Calculations on MgSr2As2 (Cmc21) with PBEsol yield a volume of 28.0 Å³ per atom.
Calculations on NbSrNO2 (I4cm) with optB88-vdW yield a volume of 13.7 Å³ per atom.
Calculations on Si2GeSn (P3m1) ((10-10) plane strained biaxially by -2%) with WC yield a volume of 23.8 Å³ per atom.
Calculations on RuNb4 (Fmmm) with vdW-DF2 yield a volume of 18.4 Å³ per atom.